Relaxed structures from a DFT study of H on P's site in InAl3P4 (P-43m)

They can include metastable forms and reference structures, such as a clean host or a free molecule. Learned potentials proposed many of the starting structures, and made any amorphous part.

A periodic cell (Al18HIn6P23), relaxed in HSE06:
48
Lattice="-5.5794 -5.5794 5.5794 -5.5794 5.5794 5.5794 -5.5794 0 -11.1589" pbc="T T T"
Al -8.462 -0.089 -8.267
P -7.164 1.456 -7.016
P -9.74 -1.603 -6.861
In -5.577 0.044 -5.652
Al -8.459 2.855 -5.591
Al -8.184 -2.913 -5.514
In -11.217 -0.037 -5.516
In -11.177 -5.102 -5.076
P -6.976 -1.442 -4.135
P -9.728 1.463 -4.131
Al -11.337 -3.013 -2.998
Al -8.4 -0.03 -2.832
Al -2.788 0.01 -2.752
Al -5.583 2.768 -2.8
Al -11.152 2.855 -2.835
P -9.738 -1.637 -1.654
P -9.654 4.262 -1.595
P -7 -4.082 -1.474
P -12.533 1.441 -1.503
P -7.064 1.434 -1.477
P -4.132 -1.429 -1.418
P -15.441 -1.216 -1.21
In -11.082 -0.098 -0.129
Al -8.367 2.851 -0.062
Al -8.398 -2.796 -0.035
In -5.597 0.042 0.054
H -14.01 1.326 1.291
P -9.702 -4.138 1.445
P -12.555 -1.486 1.384
P -9.705 1.452 1.368
P -7.066 -1.459 1.458
P -1.496 -1.4 1.479
P -7.052 4.137 1.474
P -4.165 1.485 1.574
Al -13.759 0.089 2.638
Al -8.384 0.027 2.778
Al -11.102 2.805 2.775
Al -5.649 -2.814 2.857
Al -5.598 2.896 2.922
P -9.749 -1.435 4.116
P -7.077 -4.137 4.207
P -7.054 1.46 4.164
Al -8.449 -2.779 5.596
In -11.17 0.014 5.604
Al -8.382 2.812 5.621
P -7.169 -1.438 7.081
P -9.744 1.485 7.078
Al -8.46 0.017 8.457

A periodic cell (Al18HIn6P23, charge -1, net moment 1 μB), relaxed in HSE06:
48
Lattice="-5.5794 -5.5794 5.5794 -5.5794 5.5794 5.5794 -5.5794 0 -11.1589" pbc="T T T"
P -6.972 -1.318 -9.749
P -9.724 -1.486 -7.002
P -7.143 1.458 -7.003
Al -8.468 -3.025 -5.564
In -5.638 -0.025 -5.613
Al -8.438 2.845 -5.573
In -10.997 -4.928 -5.148
P -7.104 -1.543 -4.177
P -9.732 1.464 -4.121
Al -11.298 -3.012 -2.972
Al -5.587 -2.776 -2.804
Al -8.406 -0.052 -2.837
Al -2.782 0.003 -2.754
Al -5.57 2.744 -2.795
Al -11.17 2.863 -2.83
Al -13.998 0.016 -2.707
P -9.757 -1.613 -1.617
P -7.075 1.429 -1.476
P -12.561 1.467 -1.49
P -9.667 4.213 -1.53
P -6.983 -4.103 -1.409
P -4.144 -1.437 -1.432
P -15.4 -1.231 -1.227
In -11.134 -0.081 -0.099
Al -8.414 -2.801 -0.028
In -5.596 0.042 0.041
Al -8.381 2.825 -0.032
P -9.716 -4.172 1.441
P -12.55 -1.512 1.433
P -7.083 -1.447 1.445
P -9.73 1.45 1.4
H -14.082 1.149 1.466
P -4.155 1.52 1.518
P -7.036 4.132 1.474
Al -13.777 0.049 2.726
Al -5.642 -2.775 2.831
Al -8.389 0.038 2.786
Al -2.829 -0.029 2.802
Al -5.572 2.9 2.915
P -9.74 -1.435 4.113
P -7.061 -4.123 4.171
P -7.052 1.483 4.155
Al -8.411 -2.765 5.57
In -11.127 0.022 5.634
In -5.611 -0.024 5.601
Al -8.343 2.857 5.628
P -7.126 -1.435 7.063
P -9.701 1.509 7.088

A periodic cell (Al18HIn6P23, charge -2), relaxed in HSE06 with forces of up to 0.30 eV/Å left:
48
Lattice="-5.5794 -5.5794 5.5794 -5.5794 5.5794 5.5794 -5.5794 0 -11.1589" pbc="T T T"
P -6.846 -1.252 -9.808
P -7.128 1.452 -6.983
Al -8.53 -2.994 -5.771
In -5.647 -0.057 -5.592
Al -8.458 2.844 -5.615
In -10.713 -4.586 -5.137
P -7.15 -1.597 -4.211
P -9.706 1.447 -4.149
H -9.382 -4.78 -3.319
Al -11.38 -2.981 -3.002
Al -8.419 -0.089 -2.853
Al -11.158 2.839 -2.879
Al -2.736 0.015 -2.771
Al -5.596 2.758 -2.834
P -9.797 -1.607 -1.614
P -12.545 1.458 -1.568
P -4.117 -1.46 -1.487
P -7.061 1.396 -1.506
P -6.995 -4.143 -1.425
P -9.699 4.04 -1.389
P -15.385 -1.263 -1.306
Al -8.427 -2.81 -0.066
In -11.162 -0.059 -0.108
In -5.559 0.015 -0.014
Al -8.352 2.728 0.02
P -9.714 -4.17 1.429
P -12.607 -1.475 1.424
P -7.092 -1.435 1.384
P -9.733 1.403 1.425
P -4.125 1.505 1.442
P -7.007 4.115 1.451
Al -5.64 -2.757 2.749
Al -2.751 0.005 2.716
Al -11.187 2.773 2.749
Al -8.378 0.011 2.777
Al -13.875 -0.12 2.916
Al -5.519 2.876 2.87
P -4.142 -1.41 4.017
P -6.987 -4.113 4.139
P -9.736 -1.455 4.079
P -7.031 1.477 4.107
Al -8.375 -2.779 5.514
In -11.096 0.019 5.614
In -5.585 -0.015 5.556
Al -8.256 2.898 5.607
P -7.154 -1.381 6.995
P -9.676 1.543 7.024
Al -8.435 0.023 8.395

A periodic cell (Al18HIn6P23, charge -4), relaxed in HSE06:
48
Lattice="-5.5794 -5.5794 5.5794 -5.5794 5.5794 5.5794 -5.5794 0 -11.1589" pbc="T T T"
Al -8.349 -0.095 -8.358
P -7.049 1.432 -7.077
P -9.639 -1.583 -7.017
In -5.646 -0.093 -5.653
In -11.139 -0.158 -5.573
Al -8.38 2.751 -5.612
In -10.855 -5.153 -5.31
Al -8.593 -3.253 -5.245
H -9.848 -2.563 -4.267
P -12.529 4.154 -4.195
P -12.59 -1.587 -4.086
P -7.054 -1.552 -4.148
P -9.714 1.391 -4.141
Al -10.806 -3.264 -3.009
Al -5.648 2.784 -2.871
Al -13.914 -0.1 -2.774
Al -8.387 -0.101 -2.809
Al -2.794 -0.006 -2.816
Al -11.182 2.751 -2.799
P -9.677 4.147 -1.558
P -9.729 -1.547 -1.475
P -4.1 -1.489 -1.455
P -12.637 1.427 -1.46
P -7.057 1.415 -1.485
P -7.027 -4.152 -1.437
In -11.217 -0.092 -0.051
Al -8.431 2.779 -0.065
Al -8.369 -2.807 -0.016
In -5.581 -0.017 -0.016
P -9.746 -4.176 1.404
P -9.741 1.415 1.428
P -7.05 4.063 1.438
P -7.033 -1.472 1.46
P -12.73 -1.423 1.478
P -4.119 1.417 1.45
Al -14.227 0.467 2.528
Al -5.571 -2.822 2.818
Al -8.389 -0.011 2.781
Al -11.18 2.769 2.801
Al -5.558 2.769 2.824
P -7.043 -4.184 4.1
P -9.734 -1.5 4.097
P -7.02 1.393 4.141
P -4.193 4.14 4.184
Al -8.341 -2.823 5.557
In -11.162 -0.02 5.578
Al -8.315 2.776 5.618
P -9.682 1.408 7.046

A periodic cell (Al18HIn6P23, charge -3, net moment 1 μB), relaxed in HSE06:
48
Lattice="-5.5794 -5.5794 5.5794 -5.5794 5.5794 5.5794 -5.5794 0 -11.1589" pbc="T T T"
Al -8.374 -0.113 -8.352
P -7.066 1.429 -7.092
P -9.644 -1.598 -6.98
P -9.806 4.187 -6.905
In -5.599 -0.066 -5.684
In -11.147 -0.125 -5.589
Al -8.393 2.752 -5.62
Al -8.502 -3.161 -5.248
In -10.935 -5.186 -5.124
H -9.823 -2.626 -4.238
P -7.013 -1.513 -4.165
P -9.714 1.391 -4.136
Al -11.05 -3.074 -3.078
Al -5.601 2.745 -2.853
Al -8.377 -0.098 -2.818
Al -2.768 -0.015 -2.79
Al -11.174 2.754 -2.788
Al -13.969 -0.062 -2.722
P -9.642 4.17 -1.601
P -7.044 -4.17 -1.495
P -9.741 -1.581 -1.53
P -4.104 -1.491 -1.455
P -7.05 1.409 -1.484
P -12.629 1.434 -1.437
In -11.18 -0.103 -0.074
Al -8.416 2.79 -0.074
Al -8.371 -2.827 -0.047
In -5.579 -0.021 0.001
P -9.706 -4.191 1.406
P -12.65 -1.494 1.441
P -7.042 -1.497 1.449
P -9.727 1.414 1.412
P -7.045 4.068 1.44
P -4.119 1.427 1.47
Al -14.068 0.31 2.399
Al -5.588 -2.827 2.84
Al -8.381 -0.019 2.769
Al -11.166 2.768 2.786
Al -5.556 2.796 2.843
P -9.728 -1.499 4.099
P -7.032 1.408 4.13
P -7.011 -4.205 4.156
Al -8.352 -2.828 5.556
In -11.176 -0.02 5.563
Al -8.349 2.755 5.614
P -6.996 4.102 6.995
P -7.076 -1.503 7.059
P -9.715 1.41 7.059

A periodic cell (Al18HIn6P23, charge +2), relaxed in DD-RSH-CAM:
48
Lattice="-5.5794 -5.5794 5.5794 -5.5794 5.5794 5.5794 -5.5794 0 -11.1589" pbc="T T T"
P -7.047 -1.43 -9.655
P -7.074 1.446 -7.031
Al -8.06 -2.468 -5.941
In -5.565 0.051 -5.566
Al -8.388 2.799 -5.589
P -7.036 -1.476 -4.121
P -9.686 1.453 -4.15
H -10.585 -4.007 -4.028
Al -11.282 -2.86 -2.882
Al -8.391 -0.004 -2.808
Al -2.772 -0.016 -2.776
Al -11.115 2.785 -2.846
Al -5.553 2.751 -2.789
P -9.715 -1.57 -1.588
P -7.035 -4.094 -1.489
P -4.133 -1.45 -1.465
P -12.556 1.428 -1.509
P -7.044 1.441 -1.477
P -15.288 -1.34 -1.363
P -9.729 4.096 -1.42
In -11.078 -0.042 -0.067
Al -8.394 -2.792 -0.02
In -5.581 0.014 0.004
Al -8.336 2.761 0.021
P -12.549 -1.491 1.394
P -7.053 -1.458 1.426
P -9.68 1.416 1.426
P -9.665 -4.13 1.467
P -4.156 1.51 1.468
P -7.024 4.141 1.451
Al -5.608 -2.798 2.743
Al -11.105 2.762 2.747
Al -8.355 -0.007 2.787
Al -2.84 0.045 2.772
Al -5.584 2.852 2.833
Al -13.618 -0.333 3.082
P -7.057 -4.069 4.131
P -9.724 -1.443 4.098
P -4.197 -1.419 4.088
P -7.037 1.475 4.113
In -5.676 -5.49 5.644
Al -8.423 -2.754 5.57
In -11.132 0.013 5.588
In -5.62 0.029 5.599
Al -8.357 2.817 5.555
P -7.091 -1.437 7.021
P -9.691 1.496 7.021
Al -8.402 0.028 8.352

A periodic cell (Al18HIn6P23, charge +1, net moment 1 μB), relaxed in DD-RSH-CAM:
48
Lattice="-5.5794 -5.5794 5.5794 -5.5794 5.5794 5.5794 -5.5794 0 -11.1589" pbc="T T T"
P -7.081 -1.442 -9.642
Al -8.455 -0.067 -8.281
P -7.145 1.426 -6.978
P -9.713 -1.588 -6.878
In -5.557 0.008 -5.609
Al -8.436 2.827 -5.55
Al -8.215 -2.909 -5.5
In -11.18 -0.01 -5.549
In -11.235 -5.418 -5.391
H -8.638 -4.246 -4.275
P -7.001 -1.455 -4.111
P -9.73 1.464 -4.11
Al -8.379 0 -2.821
Al -2.79 0.007 -2.773
Al -11.139 2.837 -2.791
Al -5.578 2.784 -2.788
Al -11.428 -2.745 -2.728
P -9.697 -1.572 -1.579
P -9.651 4.259 -1.585
P -7.015 -4.077 -1.48
P -12.553 1.442 -1.476
P -7.049 1.45 -1.471
P -4.115 -1.433 -1.433
P -15.355 -1.329 -1.329
In -11.082 -0.046 -0.066
Al -8.36 2.853 -0.062
Al -8.379 -2.807 -0.002
In -5.59 0.024 0.029
P -12.564 -1.469 1.4
P -9.681 1.479 1.396
P -9.707 -4.13 1.457
P -7.057 -1.453 1.461
P -4.155 1.462 1.545
P -7.048 4.139 1.465
Al -13.789 0.092 2.65
Al -5.616 -2.781 2.832
Al -8.378 0.023 2.781
Al -11.104 2.805 2.784
Al -5.608 2.845 2.859
P -9.725 -1.44 4.121
P -7.077 -4.094 4.164
P -7.052 1.462 4.154
Al -8.446 -2.789 5.605
In -11.172 0.011 5.584
Al -8.386 2.8 5.603
P -7.15 -1.407 7.042
P -9.748 1.489 7.06
Al -8.439 0.052 8.418

A periodic cell (Al18HIn6P23), relaxed in DD-RSH-CAM:
48
Lattice="-5.5794 -5.5794 5.5794 -5.5794 5.5794 5.5794 -5.5794 0 -11.1589" pbc="T T T"
Al -8.462 -0.09 -8.266
P -7.169 1.458 -7.017
P -9.737 -1.608 -6.862
In -5.578 0.043 -5.654
Al -8.46 2.855 -5.59
Al -8.186 -2.916 -5.51
In -11.216 -0.039 -5.516
In -11.164 -5.102 -5.075
P -6.979 -1.444 -4.132
P -9.728 1.466 -4.129
Al -11.337 -3.008 -2.993
Al -8.401 -0.029 -2.832
Al -2.788 0.01 -2.751
Al -5.584 2.769 -2.8
Al -11.152 2.856 -2.835
P -9.733 -1.639 -1.656
P -9.65 4.26 -1.599
P -7.003 -4.079 -1.476
P -12.535 1.444 -1.504
P -7.066 1.437 -1.478
P -4.13 -1.431 -1.42
P -15.44 -1.22 -1.214
In -11.081 -0.098 -0.129
Al -8.367 2.851 -0.062
Al -8.399 -2.795 -0.034
In -5.597 0.043 0.054
H -14.015 1.319 1.283
P -9.701 -4.138 1.448
P -12.559 -1.486 1.386
P -9.704 1.454 1.37
P -7.068 -1.461 1.461
P -1.494 -1.398 1.478
P -7.055 4.136 1.476
P -4.162 1.487 1.576
Al -13.762 0.093 2.634
Al -8.385 0.027 2.779
Al -11.102 2.806 2.776
Al -5.649 -2.814 2.858
Al -5.599 2.894 2.921
P -9.747 -1.438 4.113
P -7.075 -4.139 4.209
P -7.056 1.462 4.163
Al -8.448 -2.779 5.595
In -11.17 0.014 5.603
Al -8.381 2.813 5.621
P -7.173 -1.439 7.084
P -9.742 1.489 7.08
Al -8.461 0.019 8.457

A periodic cell (Al18HIn6P23, charge -1, net moment 1 μB), relaxed in DD-RSH-CAM:
48
Lattice="-5.5794 -5.5794 5.5794 -5.5794 5.5794 5.5794 -5.5794 0 -11.1589" pbc="T T T"
P -6.971 -1.317 -9.75
P -9.72 -1.491 -7.004
P -7.146 1.461 -7.005
Al -8.466 -3.025 -5.56
In -5.638 -0.026 -5.615
Al -8.439 2.845 -5.572
In -10.987 -4.933 -5.145
P -7.106 -1.544 -4.173
P -9.732 1.467 -4.119
Al -11.3 -3.007 -2.969
Al -5.587 -2.776 -2.803
Al -8.406 -0.05 -2.836
Al -2.781 0.004 -2.753
Al -5.571 2.745 -2.796
Al -11.17 2.864 -2.829
Al -13.999 0.017 -2.706
P -9.753 -1.614 -1.619
P -7.077 1.431 -1.477
P -12.564 1.471 -1.492
P -9.663 4.213 -1.535
P -6.987 -4.1 -1.411
P -4.141 -1.44 -1.434
P -15.4 -1.234 -1.229
In -11.134 -0.08 -0.1
Al -8.415 -2.8 -0.027
In -5.595 0.042 0.042
Al -8.381 2.826 -0.033
P -9.715 -4.172 1.443
P -12.553 -1.513 1.434
P -7.085 -1.448 1.448
P -9.729 1.453 1.401
H -14.09 1.141 1.456
P -4.151 1.522 1.52
P -7.038 4.13 1.476
Al -13.778 0.053 2.722
Al -5.643 -2.776 2.833
Al -8.389 0.039 2.786
Al -2.828 -0.03 2.802
Al -5.573 2.898 2.914
P -9.738 -1.437 4.11
P -7.058 -4.127 4.175
P -7.053 1.484 4.154
Al -8.409 -2.765 5.569
In -11.126 0.022 5.634
In -5.61 -0.025 5.601
Al -8.342 2.858 5.628
P -7.13 -1.434 7.066
P -9.7 1.513 7.091

A periodic cell (Al18HIn6P23, charge -2), relaxed in DD-RSH-CAM:
48
Lattice="-5.5794 -5.5794 5.5794 -5.5794 5.5794 5.5794 -5.5794 0 -11.1589" pbc="T T T"
P -6.845 -1.249 -9.818
P -7.133 1.456 -6.983
Al -8.529 -2.986 -5.771
In -5.648 -0.056 -5.593
Al -8.458 2.844 -5.611
In -10.714 -4.61 -5.14
P -7.156 -1.594 -4.209
P -9.708 1.451 -4.144
H -9.37 -4.808 -3.389
Al -11.382 -2.974 -2.994
Al -8.418 -0.084 -2.85
Al -11.161 2.844 -2.878
Al -2.738 0.013 -2.772
Al -5.591 2.753 -2.83
P -9.795 -1.607 -1.619
P -12.549 1.464 -1.57
P -4.113 -1.463 -1.488
P -7.064 1.4 -1.503
P -6.999 -4.137 -1.43
P -9.696 4.038 -1.391
P -15.394 -1.258 -1.294
Al -8.428 -2.807 -0.066
In -11.163 -0.058 -0.109
In -5.557 0.016 -0.011
Al -8.352 2.73 0.025
P -9.711 -4.168 1.429
P -12.6 -1.485 1.428
P -7.094 -1.437 1.388
P -9.733 1.406 1.43
P -4.119 1.509 1.444
P -7.008 4.113 1.457
Al -2.748 0.006 2.714
Al -11.189 2.779 2.748
Al -5.644 -2.756 2.755
Al -8.378 0.011 2.779
Al -13.864 -0.133 2.917
Al -5.517 2.875 2.871
P -4.138 -1.408 4.013
P -6.987 -4.122 4.145
P -9.733 -1.457 4.079
P -7.034 1.482 4.106
Al -8.371 -2.777 5.515
In -11.099 0.02 5.612
In -5.587 -0.015 5.557
Al -8.261 2.894 5.609
P -7.156 -1.381 7.003
P -9.681 1.545 7.031
Al -8.441 0.025 8.401

A periodic cell (Al18HIn6P23, charge -4), relaxed in DD-RSH-CAM:
48
Lattice="-5.5794 -5.5794 5.5794 -5.5794 5.5794 5.5794 -5.5794 0 -11.1589" pbc="T T T"
Al -8.348 -0.093 -8.359
P -7.05 1.437 -7.082
P -9.634 -1.585 -7.02
In -5.648 -0.093 -5.655
In -11.138 -0.159 -5.573
Al -8.38 2.75 -5.612
In -10.855 -5.155 -5.311
Al -8.597 -3.249 -5.248
H -9.845 -2.566 -4.264
P -12.527 4.156 -4.195
P -12.592 -1.589 -4.082
P -7.059 -1.555 -4.147
P -9.712 1.393 -4.138
Al -10.809 -3.26 -3.013
Al -5.648 2.783 -2.872
Al -13.914 -0.099 -2.773
Al -8.387 -0.1 -2.808
Al -2.794 -0.006 -2.816
Al -11.182 2.75 -2.799
P -9.673 4.144 -1.561
P -9.728 -1.55 -1.479
P -4.097 -1.492 -1.458
P -12.641 1.432 -1.46
P -7.059 1.417 -1.487
P -7.03 -4.15 -1.44
In -11.218 -0.092 -0.052
Al -8.431 2.778 -0.065
Al -8.369 -2.806 -0.016
In -5.58 -0.017 -0.015
P -9.745 -4.175 1.404
P -9.74 1.417 1.431
P -7.052 4.06 1.44
P -7.035 -1.474 1.463
P -12.734 -1.424 1.481
P -4.116 1.42 1.452
Al -14.226 0.462 2.53
Al -5.571 -2.822 2.819
Al -8.39 -0.01 2.782
Al -11.18 2.77 2.802
Al -5.558 2.769 2.825
P -7.042 -4.186 4.102
P -9.731 -1.504 4.093
P -7.022 1.394 4.14
P -4.193 4.14 4.185
Al -8.34 -2.823 5.557
In -11.161 -0.021 5.578
Al -8.314 2.776 5.618
P -9.679 1.411 7.049

A periodic cell (Al18HIn6P23, charge -3, net moment 1 μB), relaxed in DD-RSH-CAM:
48
Lattice="-5.5794 -5.5794 5.5794 -5.5794 5.5794 5.5794 -5.5794 0 -11.1589" pbc="T T T"
Al -8.371 -0.111 -8.354
P -7.067 1.434 -7.095
P -9.64 -1.599 -6.986
P -9.807 4.187 -6.905
In -5.6 -0.067 -5.686
In -11.145 -0.127 -5.59
Al -8.394 2.751 -5.62
Al -8.506 -3.156 -5.25
In -10.929 -5.187 -5.124
H -9.822 -2.635 -4.236
P -7.016 -1.515 -4.162
P -9.713 1.394 -4.134
Al -11.051 -3.07 -3.08
Al -5.601 2.744 -2.854
Al -8.378 -0.098 -2.818
Al -2.766 -0.015 -2.788
Al -11.175 2.754 -2.788
Al -13.971 -0.06 -2.72
P -9.639 4.165 -1.602
P -7.05 -4.167 -1.499
P -9.738 -1.585 -1.534
P -4.1 -1.493 -1.456
P -7.052 1.411 -1.486
P -12.634 1.439 -1.436
In -11.18 -0.104 -0.076
Al -8.415 2.788 -0.072
Al -8.371 -2.826 -0.046
In -5.578 -0.021 0.002
P -9.705 -4.191 1.408
P -12.653 -1.496 1.443
P -9.727 1.415 1.415
P -7.047 4.066 1.442
P -7.044 -1.498 1.452
P -4.116 1.43 1.472
Al -14.07 0.305 2.402
Al -5.589 -2.827 2.841
Al -8.381 -0.018 2.77
Al -11.165 2.769 2.787
Al -5.556 2.796 2.843
P -9.725 -1.503 4.096
P -7.032 1.41 4.13
P -7.007 -4.208 4.16
Al -8.35 -2.828 5.555
In -11.177 -0.02 5.56
Al -8.348 2.755 5.615
P -6.993 4.105 6.993
P -7.081 -1.503 7.062
P -9.715 1.412 7.06

A periodic cell (Al18HIn6P23, charge -1, atomic moments summing to 0.4 μB), relaxed in r2SCAN:
48
Lattice="-5.5794 -5.5794 5.5794 -5.5794 5.5794 5.5794 -5.5794 0 -11.1589" pbc="T T T"
P -7.051 -1.406 -9.676
Al -8.43 -0.056 -8.302
P -7.107 1.45 -7.024
P -9.717 -1.544 -6.929
In -5.535 0.038 -5.627
Al -8.403 2.84 -5.592
Al -8.203 -2.85 -5.548
In -11.193 -0.023 -5.539
In -10.998 -5.123 -4.922
H -8.517 -4.103 -4.446
P -6.966 -1.406 -4.138
P -9.699 1.465 -4.132
Al -11.299 -2.963 -3.002
Al -8.379 -0.021 -2.817
Al -11.147 2.826 -2.819
Al -5.583 2.771 -2.795
Al -2.754 0.021 -2.722
P -9.737 -1.599 -1.625
P -7.095 -4.139 -1.544
P -12.544 1.445 -1.521
P -9.662 4.14 -1.492
P -4.136 -1.447 -1.434
P -7.051 1.434 -1.447
P -15.386 -1.243 -1.226
In -11.129 -0.084 -0.099
Al -8.386 -2.806 -0.049
Al -8.377 2.798 0.006
In -5.581 0.021 0.056
P -12.574 -1.484 1.422
P -9.717 1.418 1.425
P -9.672 -4.123 1.468
P -7.062 -1.472 1.46
P -7.043 4.135 1.485
P -4.16 1.498 1.553
Al -14.021 0.031 2.564
Al -8.381 0 2.799
Al -11.154 2.786 2.781
Al -5.638 -2.82 2.859
Al -5.581 2.901 2.923
P -9.735 -1.456 4.131
P -7.053 1.466 4.157
P -6.999 -4.169 4.258
Al -8.407 -2.793 5.592
In -11.209 0.018 5.556
Al -8.372 2.821 5.622
P -9.759 1.477 7.046
P -7.151 -1.412 7.061
Al -8.454 0.027 8.433

A periodic cell (Al18HIn6P23, charge -1, atomic moments summing to 0.3 μB), relaxed in r2SCAN:
48
Lattice="-5.5794 -5.5794 5.5794 -5.5794 5.5794 5.5794 -5.5794 0 -11.1589" pbc="T T T"
P -6.821 -1.232 -9.801
P -7.085 1.457 -6.992
Al -8.534 -2.998 -5.714
In -5.67 -0.075 -5.565
Al -8.41 2.86 -5.594
In -10.73 -4.924 -5.419
P -7.18 -1.602 -4.17
P -9.698 1.464 -4.154
P -12.588 -1.502 -4.146
H -9.696 -4.427 -2.895
Al -11.147 -3.037 -2.888
Al -11.147 2.844 -2.854
Al -5.604 -2.796 -2.808
Al -8.414 -0.048 -2.828
Al -2.77 0.026 -2.799
P -12.574 1.46 -1.552
P -9.758 -1.546 -1.541
P -4.106 -1.452 -1.486
P -7.051 1.427 -1.501
P -6.993 -4.107 -1.391
P -15.317 -1.316 -1.398
P -9.712 4.069 -1.39
In -11.182 -0.026 -0.062
Al -8.407 -2.782 -0.017
In -5.552 0.027 -0.022
Al -8.346 2.752 0.013
P -9.754 -4.14 1.427
P -7.055 -1.419 1.405
P -9.721 1.432 1.44
P -7.015 4.134 1.448
P -12.689 -1.368 1.478
P -4.114 1.496 1.451
Al -5.597 -2.767 2.729
Al -2.738 0.01 2.738
Al -11.202 -2.761 2.755
Al -8.361 0.023 2.786
Al -5.542 2.86 2.83
Al -14.001 0.049 2.962
P -4.114 -1.443 4.039
P -6.997 -4.113 4.09
P -9.708 -1.45 4.095
P -7.007 1.479 4.118
Al -8.343 -2.792 5.527
In -11.085 0.024 5.608
In -5.561 -0.025 5.558
Al -8.239 2.913 5.579
P -9.613 1.53 7.006
Al -8.338 -0.024 8.328
